Formula	Space group	Case	Functional	Result
cubic zirconium(II) oxide	-	-	RPBE	density of states within about 0.2 eV of the Fermi level 0.484 states/eV per atom
CdNiPd2	Pmm2	-	DFT-PBEsol	density of states within about 0.2 eV of the Fermi level 0.988 states/eV per atom; mean Fermi velocity 2.669 10⁵ m/s; spin polarisation near the Fermi level -41.13 %; largest spin moment on one atom 0.343 μB
SnPtCuIn	F-43m	-	rSCAN	density of states within about 0.2 eV of the Fermi level 0.477 states/eV per atom; mean Fermi velocity 7.733 10⁵ m/s
MoPtSe4	P2/m	pressure: 1 GPa	DFT-PBEsol	density of states within about 0.2 eV of the Fermi level 0.614 states/eV per atom